Calculated properties

We ran ωB97M-V//r2SCAN+rVV10 with a CCSD(T) cluster correction on the ligand transfer F* + HI → I* + HF, which hands I to a top Si atom (originally bonded to 3 O and 1 F) on amorphous-phase SiO2, θ(F) = 4.1 nm⁻² (1.45 nm² slab cell) (remark: not checked against measurements; one patch of a glass that a learned potential made; the surface is metastable, as it has a lower form) and found that its adsorption energy of the unreacted molecule (negative = exothermic) is -0.31 eV, its ΔE (separated reactants → separated products) is 0.84 eV, its reaction energy from the separated reactants to the adsorbed products, before desorption is 0.68 eV and its E_des of the gaseous product is 0.16 eV.
When the ligand transfer F* + Si(CH3)3(NMe2) → NMe2* + SiF(CH3)3, which hands NMe2 to a top Al atom (originally bonded to 2 O and 2 F) on (0001) surface of fluorinated α-Al2O3, 10.2 F atoms/nm² (1.37 nm² slab cell) is calculated with HSE06-D3(BJ)//r2SCAN+rVV10 (remark: not checked against measurements; the starting site has a lower form), the adsorption energy of the unreacted molecule (negative = exothermic) is -1.58 eV, the ΔE (separated reactants → separated products) is -0.35 eV, the reaction energy from the separated reactants to the adsorbed products, before desorption is -0.61 eV and the E_des of the gaseous product is 0.26 eV.
When the reaction O-H* + TiCl4 → O-TiCl3* + HCl (first ligand exchange) on AlN(10-10) terminated by Al–OH and N–H groups (one per surface Al and N, respectively) (A_cell = 0.93 nm²) is calculated with HSE06-D3(BJ)//r2SCAN+rVV10 (remark: not checked against measurements), the energy of adsorption of the unreacted species (exothermic taken as negative) is -1.89 eV and the reaction energy ΔE at the best site sampled, with reactants and products at infinite separation is -1.11 eV.
When the ligand transfer F* + SiI(CH3)3 → I* + SiF(CH3)3, which hands I to the added Al atom (originally bonded to 5 F) on α-AlF3 (01-12) surface with one additional AlF3 unit on it (1.92 nm² slab cell) is calculated with RPBE//r2SCAN+rVV10 (remark: not checked against measurements), the adsorption energy of the unreacted molecule (negative = exothermic) is 0.03 eV, the reaction energy from the separated reactants to the adsorbed products, before desorption is 0.29 eV and the ΔE (separated reactants → separated products, most stable surface structure found) is 0.01 eV.
When the reaction O-H* + AlCl3 → O-AlCl2* + HCl (first ligand exchange) on hydroxylated monoclinic ZrO2(001) with 7.5 bridging OH/nm² (in-plane supercell area 1.07 nm²) is calculated with ωB97M-V//r2SCAN+rVV10 (remark: not checked against measurements), the precursor-state adsorption energy before reaction (negative = bound) is -2.92 eV, the energy of the separated products relative to the separated reactants is -2.02 eV, the overall reaction energy at the best site found, separated reactants to separated products is -2.51 eV, the reaction energy from separated reactants to adsorbed products, before desorption is -2.50 eV and the product desorption energy is 0.48 eV.
We ran RPBE//r2SCAN+rVV10 on the reaction Si(SiH3)4(g) → Si(SiH3)3* + SiH3* (dissociative adsorption) at the two atoms of one dimer (bare Si and bare Si) on otherwise H-passivated Si(001)-(2 × 1) surface (A_cell = 2.36 nm²) (remark: not checked against measurements) and found that its energy of adsorption of the unreacted species (exothermic taken as negative) is 0.48 eV and its energy change on forming the product from the separated reactants is -1.24 eV.
When the reaction NH3(g) → NH2* + H* (dissociative adsorption; NH2 goes to the Ge adatom and H to the Ge rest atom) at an adatom and the nearest rest atom (bare Ge and bare Ge) on clean Ge(111)-2×2 with adatoms (1.66 nm² cell) is calculated with HSE06-D3(BJ)//r2SCAN+rVV10 (remark: not checked against measurements), the precursor-state adsorption energy before reaction (negative = bound) is -0.47 eV and the E_rxn (product vs. separated reactants) is -0.52 eV.
When the ligand transfer F* + MoO2Cl2 → Cl* + MoO2FCl, which hands Cl to a top La atom (originally bonded to 9 F) on LaF3(0001) surface (1.33 nm² slab cell) is calculated with rev-vdW-DF2//r2SCAN+rVV10 (remark: not checked against measurements), the adsorption energy of the unreacted molecule (negative = exothermic) is -1.06 eV.
We ran rev-vdW-DF2//r2SCAN+rVV10 on the ligand transfer F* + HCOOH → HCOO* + HF, which hands HCOO to a top Zr atom (originally bonded to 6 F) on ZrF4(-111) in the β phase (1.80 nm² slab cell) (remark: not checked against measurements) and found that its adsorption energy of the unreacted molecule (negative = exothermic) is -1.03 eV, its reaction energy from the separated reactants to the adsorbed products, before desorption is 0.39 eV and its ΔE (separated reactants → separated products, most stable surface structure found) is 0.20 eV.
We ran HSE06-D3(BJ)//r2SCAN+rVV10 on the etch step (*Ge)2(*SiH)Ge• + XeF2(g) → (*Ge)2(*SiH)GeF + XeF(g) (the dangling bond taking F from XeF2) on H-terminated Si0.5Ge0.5(100)-(2×1) with one H per dimer atom (A_cell = 1.22 nm²) (remark: not checked against measurements; one random arrangement of the alloy) and found that its adsorption energy of the pre-reaction complex (negative if exothermic) is -0.26 eV.
We ran rev-vdW-DF2//r2SCAN+rVV10 on the reaction O-InEt2* + H2O → O-InEt(OH)* + C2H6 (co-reactant's ligand exchange; following O-H* + InEt3 → O-InEt2* + C2H6; the grafted In is bonded to one O and one OH of the surface) on hydroxylated (110) face of rutile SnO2 with 4.7 terminal OH and 4.7 bridging OH per nm² (in-plane supercell area 1.29 nm²) (remark: not checked against measurements; sensitive to the slab's thickness) and found that its precursor-state adsorption energy before reaction (negative = bound) is -0.74 eV, its energy of the separated products relative to the separated reactants is -0.98 eV, its reaction energy from separated reactants to adsorbed products, before desorption is -1.20 eV and its product desorption energy is 0.22 eV.
When the etch step (*N)2TiF2 + HF(g) → (*N)TiF3 + *NH (HF breaking the Ti-N back bond; once the site has reacted with 1 HF; Ti in place of the reacting Si atom; the site also has a dative bond to *NH2) on β-Si3N4(0001) surface with 6.0 NH2 groups and 6.0 NH groups per nm² (A_cell = 1.50 nm²) is calculated with rev-vdW-DF2//r2SCAN+rVV10 (remark: not checked against measurements), the adsorption energy of the pre-reaction complex (negative if exothermic) is -0.83 eV.